Calculated properties

crystal & symmetry & system & theory & result \\
\hline
(111) surface of BaF2 & - & top Ba atom (originally bonded to 7 F) carrying 1 OCH3 (the surface has 1 F fewer), 1.48 nm² surface cell & r2SCAN+rVV10 & Bader charge of the Ba atom 1.70 e; overall QTAIM (Bader) charge of the ligands -0.82 e; displacement of the Ba atom away from the surface 0.00 Å; bond length from the Ba atom to its nearest bonded surface atom 2.64 Å; number of unbroken bonds between the Ba atom and the surface 6 \\
Ta3N5 & Cmcm & Ba on Ta's site, on the 4c site with 6 N neighbours at a mean 2.08 Å & r2SCAN meta-GGA & net atomic charge of Ba from Bader analysis, defect charge state +1 1.51 e; net atomic charge of Ba from Bader analysis, defect charge state -1 1.45 e; net atomic charge of Ba from Bader analysis, defect charge state -3 1.39 e \\